DFT results

According to r2SCAN, a (101̄) slab of CuInSi₄P₄ in P1 (remark: may be polar) has a surface energy γ of 1.13 J m-2. At the DD-RSH-CAM with spin-orbit coupling level, In₂GaAlP₄ in P4̄2c shows a calculated energy by which the lowest direct gap exceeds the band gap with the DD-RSH-CAM functional of 0.00 eV. At the HSE06 level, irarsite (IrAsS) in P2₁3 shows a calculated bandgap of 2.45 eV. At the the study of doping limits (r²SCAN+rVV10, against HSE06's band edges) level, Er₆PtI₁₀ in P1̄ shows a p-type doping limit above the VBM of -0.54 eV. At the r2SCAN level, SrTaF₇ in P2₁/m shows a formation energy from the elements of -3.83 eV per atom. According to r2SCAN, Ni₄₅IrTe₃₂ in Pm has a K_0 of 73 GPa. According to r2SCAN, Ca15OsO16 in Im-3m has a net spin moment of 0.00 μ_B/atom. At the r²SCAN+rVV10 level, Sr₃IrO₆ in Fddd shows a formation energy from the elements of -2.31 eV per atom. According to RPBE, a (001) slab of Mo₆Os₇Ir₂N₃ in Cm (slab: large) has a RPBE adsorption energy of N of -1.00 eV, a RPBE adsorption energy of O of 0.23 eV and a RPBE adsorption energy difference E_ads(N) − E_ads(O) of -1.23 eV. At the r2SCAN level, LiTaO₂ in R3̄m shows a formation energy from the elements of -2.56 eV per atom. At the HSE06 level, TlDyTe₂ in R3̄m (remark: 4f levels left out) shows a calculated bandgap of 0.95 eV. At the r²SCAN+rVV10 level, TiSn2 in Fddd shows a K_0 of 96 GPa. According to r2SCAN, niobium phosphide (NbP) in P6₃/mmc has a volume of 16.0 Å³ per atom. According to r2SCAN, K₂SrIn₃B₄SbN₄ in P3m1 has a D_calc of 3.56 g cm⁻³, a cohesive energy of the solid of 4.74 eV per atom and a total DOS at the Fermi energy of 0.101 per eV per atom. According to r2SCAN, a (100) slab of BeGa₂Si₂O₈ in I4₁/acd has a surface energy γ of 1.38 J m-2. At the a learned potential, harmonic, on a structure that the potential relaxed and DFT didn't level, Sr₇Mg₄Cd₁₃As₁₆ in P3m1 (element: Mg) shows a MLIP-predicted lowest ω_opt(Γ) (< 0 if imaginary) of 32 cm-1, a MLIP highest zone-center phonon frequency without the non-analytical correction of 267 cm-1, a lowest cell-doubling zone-boundary phonon frequency (MLIP, imaginary modes shown as negative) of 24 cm-1, a MLIP minimum phonon frequency ω_min (negative if imaginary, otherwise 0) of 0 cm-1, an upper limit of the phonon spectrum predicted by an ML potential of 269 cm-1 and a MLIP-predicted mean phonon wavenumber of 131 cm-1. At the r2SCAN level, Ca₂Ni₃ in R3̄m (remark: the magnetic order is undecided) shows a largest atomic magnetic moment of 0.34 μB, a saturation magnetisation μ_0M_s of 0.05 T, a spin polarization ratio at the Fermi energy (absolute value) of 27 % and an E(lowest non-FM order) − E(FM) of 0.0 meV per magnetic atom. According to r2SCAN, Nd8O9Se3 in P21/m (remark: 4f moments left out) has a net spin moment of 0.00 μ_B/atom. At the r²SCAN+U+rVV10 level, a (010) slab of FeReO₅ in Cc shows a surface energy γ of 0.53 J m-2. According to r2SCAN, ZrTe2 in P-3m1 has a formation energy from the elements of -0.95 eV per atom. According to r2SCAN, Ta₃NbNi₂ in Fmm2 has a volume of 15.5 Å³ per atom. According to LDA, Rh4Be3 in I4/mmm has a net spin moment of 0.00 μ_B/atom. At the HSE06 level, zinc tin phosphide (ZnSnP₂) in C2 shows a calculated bandgap of 1.19 eV. In experiments on ZnSnP2 (I-42d), the band gap is 1.66 eV. According to r2SCAN, a (312) slab of Hf₂OsSi₂ in P4/mbm has a surface energy γ of 2.31 J m-2. According to r2SCAN, NaPd2 in P63/mmc has a formation energy from the elements of -0.14 eV per atom. According to r²SCAN+rVV10, CdAl₄As₂S₄ in C222 has a calculated bandgap of 2.11 eV. According to r2SCAN, CaHf₄N₆ in P2/m has a net spin moment of 0.00 μ_B/atom. According to r2SCAN, a (011̄4) slab of HfTi₅C₄N₂ in P3m1 (remark: on the first side of (01−14), with the saddle 0.23 eV below the gas) has a r2SCAN activation energy for NH₃ dissociation from the gas phase of 0.00 eV. According to r²SCAN+rVV10, Cs₂AgYBr₆ in I4/m has a D_calc of 4.52 g cm⁻³, an E_hull (compound itself excluded from the hull) of -1 meV/atom and a cohesive energy of the solid of 3.62 eV per atom. According to HSE06, NaLiSiB₃ in R3̄m has a calculated bandgap of 2.01 eV. According to PBEsol, a (111) slab of TiReB₃ in Cmcm has an E_vac − E_F of 4.61 eV. At the r2SCAN level, a (012) slab of Ba₃AgCu₂S₃F₃ in Pmmn shows a surface energy γ of 0.43 J m-2.